Calculated properties

compound & space group & system & functional & remark & result \\
\hline
reaction Cu(vtms)* → Cu* + vtms* on Al-terminated θ-CuAl2(001) & - & vtms: vinyltrimethylsilane, SiC5H12 & RPBE//rev-vdW-DF2 & this method puts whole depositions too far uphill; the surface itself rearranges & reaction energy at infinite separation of the adsorbed species -0.02 eV \\
solid Pt(C8H5F3NO)2 (C8H5F3NO has SMILES [O-]C(=Cc1ccccn1)C(F)(F)F) & - & molecular crystal, space group P-1, 2 formula units per primitive cell & rev-vdW-DF2 & this method missed its lab check on differences between like compounds; this functional's sublimation energies depend on the pseudopotentials & static-lattice sublimation energy 146.2 kJ mol⁻¹; sublimation enthalpy at 298 K from the static energy with a −2RT correction 141.2 kJ mol⁻¹; negative of the intermolecular contribution to the lattice energy (−U_inter) 148.9 kJ mol⁻¹; single-molecule energy change on optimisation in vacuo from the solid-state geometry -2.7 kJ mol⁻¹ \\
the gas-phase dissociative electron attachment e⁻ + GeMeCl3 → GeMeCl2⁻ + Cl & - & - & CCSD(T)//ωB97X-D3(BJ) & not checked against measurements & 0 K thermochemical threshold energy 1.16 eV \\
the reaction CH2NH* → CH2* + NH* on Mo(321) & - & - & optB88-vdW//rev-vdW-DF2 & the same calculation in rev-vdW-DF2 missed its lab check & transition-state energy relative to the adsorbed reactant 0.66 eV; apparent activation energy relative to the gas-phase reactant -1.92 eV \\
amorphous indium gallium zinc oxide with an atomic ratio of In:Ga:Zn = 2:1:2 & - & In atom (bonded to 6 O; 3.50 Å from the defect) at interstitial H (charge -1; as H on metal; nearest metals Zn at 1.6 Å, Ga at 1.8 Å, In at 3.0 Å, Zn at 3.5 Å and In at 3.5 Å) & HSE06 on r²SCAN geometries & such values missed their lab check, which had only other elements; a learned potential made the glass; usually not the lowest form at this charge; includes a lasting rearrangement of the glass & ¹¹⁵In quadrupolar coupling constant C_Q -135 MHz \\
isolated Kr⁰–I⁰ atom pair & - & lowest electronic state found, spin-unrestricted & scalar-relativistic r²SCAN & - & difference between the numbers of majority- and minority-spin electrons at 0.7 Å 1; difference between the numbers of majority- and minority-spin electrons at 0.8 Å 1; difference between the numbers of majority- and minority-spin electrons at 0.9 Å 1; difference between the numbers of majority- and minority-spin electrons at 1 Å 1; difference between the numbers of majority- and minority-spin electrons at 1.1 Å 1; difference between the numbers of majority- and minority-spin electrons at 1.2 Å 1 \\
otherwise H-terminated Si(111) & - & reaction GeCl4(g) → GeCl3* + Cl* (dissociative adsorption) at two neighbouring top atoms (bare Si and bare Si), 1.15 nm² cell & r²SCAN+rVV10 & this method missed its lab check on barriers & transition-state energy relative to the adsorbed state 0.09 eV; relative energy of the transition state (zero = separated reactants) -0.30 eV; reverse activation energy 2.95 eV; overall barrier height, largest energy difference between any state and a later, higher one 0.09 eV \\
SiO2 & - & recoiling Si atom, α-quartz structure, bonded to 4 O, 180-atom cell at 0 K, kicked about 3° off the line of one of its bonds, away from that neighbour, 66° from pointing at a bonded neighbour, 68° from the c axis, on a line that passes 1.4 Å from the Si atom 4.7 Å ahead, one trajectory after a recoil of 39.1 eV & r²SCAN molecular dynamics & - & potential energy relative to the perfect crystal at 3.43 fs 3.47 eV; potential energy relative to the perfect crystal at 4.83 fs 4.96 eV; potential energy relative to the perfect crystal at 7.72 fs 7.33 eV; potential energy relative to the perfect crystal at 10.74 fs 10.31 eV; potential energy relative to the perfect crystal at 16.43 fs 16.18 eV; potential energy relative to the perfect crystal at 25.1 fs 23.68 eV \\
bare Co(0001) slab & - & reaction Ta(NMe2)5 → Ta(NMe2)4* + NMe2* (Ta(NMe2)5 = pentakis(dimethylamido)tantalum), 0.84 nm² cell & rev-vdW-DF2//r²SCAN+rVV10 & not checked against measurements & reaction energy from the separated reactants to the adsorbed products, with the surface annealed -1.00 eV \\
β-Si3N4 & P63/m & C on Si's site next to O on N's site, charge 0, spin 1/2, on the N site with 3 Si at a mean 1.73 Å, about Cs symmetry, nucleus: N with 1 C at 1.46 Å and 2 Si at 1.76 to 1.78 Å, 1.46 Å from the atom with the most spin, mean of 2 alike & hybrid DFT (HSE06) & - & isotropic ¹⁴N hfcc 5.28 MHz; dipolar hyperfine coupling T of ¹⁴N (A∥ = A_iso + 2T) 2.65 MHz; Voronoi spin population of the atom 0.054 electrons; atomic s spin population ρs (PAW sphere) 0.001 electrons; p-orbital spin population in the atom's PAW sphere 0.014 electrons \\
amorphous InGaZnO4 with a low mass density of 5.24 g cm⁻³ & - & Ga atom (with a share of the trapped electrons; neighbours O at 1.90, 1.91 and 2.06 Å; nearest metal Zn at 2.42 Å; 3.3 Å from the defect) at interstitial H (charge -1; as a hydroxyl; nearest metals Ga at 2.5 Å, Ga at 2.7 Å, In at 2.7 Å, Ga at 3.3 Å and Zn at 3.3 Å) & HSE06 ΔSCF on r²SCAN geometries & not checked against measurements; a learned potential made the glass; metals trap two of the electrons, and in HSE06 such forms are almost never as stable as charge +1; includes a lasting rearrangement of the glass; without the cell's charged background, about 0.2 eV higher per unit of positive charge & Ga 2p BE shift vs. mean Ga BE of the defect-free film -0.37 eV \\
ditantalum nitride & P-31m, no. 162 & Sn atom occupying a N lattice site, the lowest of the inequivalent sites & RPBE on r²SCAN geometries & not checked against measurements & heat of solution of tin (references: bulk Sn, N2) 9.40 eV \\
thermal ALD of Ru on Ru(10-15) using Ru(acac)3 and SiH4 & - & doses: 10 Pa for 2 s then 100 Pa for 10 s, with 5 s purges, acac: acetylacetonate & a mean-field microkinetic model on optB88-vdW//rev-vdW-DF2 (worse than guessing on published processes) & this model missed its lab check; every site acts as a step edge in the model; the precursor already loosens a ligand as it lands; the model has no sink for the precursor's carbon, so any that stays limits growth; saturation is unsure, as dense layers rebuild the surface; no growth of Ru, with solid Ru2Si3 favoured; that may be false, as this functional puts deposition too far uphill & net number of Ru atoms deposited per unit area per cycle at 200 °C 0.00 atoms/nm²; net number of Ru atoms deposited per unit area per cycle at 300 °C 0.00 atoms/nm²; net number of Ru atoms deposited per unit area per cycle at 400 °C 0.00 atoms/nm² \\
metal-insulator-metal stack (amorphous SiO2, W(110) electrodes, O excess of 1.8 atoms/nm²) & - & W atom (bonded to 2 O at 2.14 Å and 9 W at 2.64 to 3.20 Å; in the electrode's outer plane) in a stack & r²SCAN ΔSCF & atoms' shifts narrowly missed their lab check; one small model of the interface; the stack has a lower, rebuilt form & W 4f7/2 core-electron binding energy (CEBE) from the Fermi level, with one-line calibration to experiment 31.20 eV; W 4f core-level shift relative to the mean binding energy inside the electrode 0.09 eV \\
aluminum nitride & P6_3mc, no. 186 & Mg substituting for Al at an a-type threading edge dislocation (TED), Burgers vector 1/3⟨11-20⟩, line along [0001], glide plane (1-100), core structure: 4 ring, one defect per 10.0 Å of line & dielectric-dependent r²SCAN hybrid on r²SCAN geometries & the same calculation in r2SCAN missed its lab check in Si; the clean core has a lower form, which was corrected for & binding energy to the dislocation in charge state -1 (positive = attractive) 1.69 eV \\
gas-phase reaction SnCl2(thf) → SnCl2 + THF & - & thf: tetrahydrofuran & PBE0-D3(BJ) & - & interatomic distance from tin to the oxygen atom of the leaving ligand in the reactant 2.333 Å; total Mayer-Wiberg bond order to the leaving ligand 0.31; relaxed bond stiffness (inverse compliance) of the bond being cleaved 60 N/m; net Bader charge on the leaving group in the reactant 0.05 e; De to unrelaxed fragments 92 kJ mol⁻¹ \\
Ge_Ni in FM Ni(111) (site depth 4.0 Å) & - & - & rev-vdW-DF2 & this method missed its lab check on pure metals & substitution energy of Ge for Ni relative to solid Ge and ferromagnetic bulk Ni -0.84 eV \\
Ti(NH2)I3* dissociation into TiI3* and NH2* on the N/Ti-terminated TiN(100) surface & - & - & optB88-vdW//rev-vdW-DF2 & this method puts whole depositions too far uphill & reaction energy at infinite separation of the adsorbed species 1.50 eV \\
wurtzite GaN with Si on 12.5% of the cation sites and compensating vacancies on 4.17% of the cation sites & - & stress-free, one quasi-random Ga40Si6N48 cell & DFT (LDA) & the same calculation in r2SCAN+rVV10 missed its lab check & εxx^∞ (x ⊥ c) 5.45; electronic dielectric constant along [0001] 5.63 \\
transition state of the gas-phase oxidative addition Ru(cymene) + H2 → RuH2(cymene) & - & triplet path, step 2 of 2; cymene: p-cymene & ωB97X-D3(BJ) & - & imaginary frequency ν‡ (absolute value) 656 cm⁻¹; overall charge on the first reactant's atoms by Hirshfeld (stockholder) partitioning 0.17 e; sum of atomic spin populations over the first reactant 1.90 \\
RhAl & Pm-3m & cleavage on the (100) plane, cut between atomic planes 1.49 Å apart, with Al outermost on one side and Rh on the other & DFT (r2SCAN) & r2SCAN probably overstates the clean faces' magnetism & largest site magnetic moment with the two halves pulled rigidly apart by 3.6 Å 0.20 μ_B; maximum atomic moment m_max in the large-separation limit of rigid cleavage 0.24 μ_B \\
the aqueous cleavage of the Si-C bond of Si(OH)3-CH2SiH3 (a cluster model of SiC or SiCO) by OH⁻ & - & no further explicit waters, etchant at 1 mol/L, associative path & ωB97M-V/SMD//B3LYP-D4 & this method missed its lab check; with so few waters the separated reactants lie too high, so the etchant seems too reactive & ΔGRC relative to isolated reactants (T = 25 °C) -46.5 kJ mol⁻¹; ΔG_TS1 relative to the sum of the isolated reactants (Si–O bond making, T = 25 °C) 10.4 kJ mol⁻¹; free energy ΔG of the reaction intermediate referenced to infinitely separated reactants (adduct, 25 °C) -18.3 kJ mol⁻¹; G(TS2) − ΣG(isolated reactants) for Si–C bond breaking with H transfer at 25 °C 36.3 kJ mol⁻¹; free energy of the product complex with respect to the isolated reactants at 25 °C -118.3 kJ mol⁻¹ \\
boron suboxide & R-3m, no. 166 & - & rev-vdW-DF2 & - & nearest-neighbor B-B distance 1.690 Å; shortest B-O interatomic distance 1.493 Å; nearest-neighbor O-O distance 2.978 Å \\
reaction LaCl3(g) + e⁻ → LaCl2⁺(g) + Cl(g) + 2e⁻ & - & - & B2GP-PLYP-D3(BJ)//ωB97X-D3(BJ) & not checked against measurements & 0 K thermochemical threshold energy 11.19 eV \\